DFT results

Within BEEF-vdW (Quantum ESPRESSO, free layers: 2, k points: 12, layers: 4), O2 on 3/4 ML O/Rh(111) is found to have an E_act (O2 diss.) of 1.25 eV, an O2 dissociative chemisorption energy of -0.89 eV and a surface work function φ prior to O2 adsorption of 6.86 eV.